an isolated cobalt adatom on the (111) surface of copper subjected to 3% tensile biaxial strain was studied in RPBE (remark: not checked against measurements), where its hopping diffusion barrier in the easiest direction equals 0.046 eV.